Simulation summary

* the reaction CH3C(CH2)C(CH2)CH2* → CH3C(CH)C(CH2)CH2* + H* on Ru(10-15): RPBE//rev-vdW-DF2 forward barrier Ea,fwd, referenced to the adsorbed reactant 0.72 eV